Simulation summary

r²SCAN predicts that ScH6P3O12 [R3c, No. 161] has a mean Bader effective charge QB of Sc of 2.25 e, a mean Bader effective charge QB of H of 0.66 e, a mean Bader effective charge QB of P of 3.89 e and a mean Bader effective charge QB of O of -1.49 e.